{"formula": "Cd3SeSTe", "sg": "C2221, orthorhombic", "xc": "revPBE0", "transverse elastic wave velocity in the polycrystal [km s⁻¹]": 1.760, "Debye temperature ΘD from the average sound velocity [K]": 188.7}
{"formula": "PbCd3Se3S", "sg": "Cm, monoclinic", "xc": "DFT (PBEsol)", "transverse elastic wave velocity in the polycrystal [km s⁻¹]": 1.031, "Debye temperature ΘD from the average sound velocity [K]": 113.0}